Calculations on [Sb(OH)4(H2O)2]⁺ in aqueous solution (distorted octahedral, singlet) with ωB97M-V/SMD//B3LYP-D4 with no outer waters yield a minimum antimony–hydroxide Wiberg bond index of 0.67, a largest Sb–O(hydroxo) Wiberg bond index of 0.68, a smallest Wiberg bond order among the Sb–OH2 bonds of 0.30 and a maximum Sb–OH₂ Wiberg bond index of 0.32.